{"formula": "Li2MgGeS4", "sg": "Pmn21, #31", "xc": "r2SCAN", "density [g/cm³]": 2.39, "energy above competing phases [meV/atom]": -2, "cohesive energy [eV/atom]": 3.77}
{"formula": "KBe2F5", "sg": "P321", "xc": "r²SCAN+rVV10", "density [g/cm³]": 2.53, "energy above competing phases [meV/atom]": 5, "cohesive energy [eV/atom]": 5.09}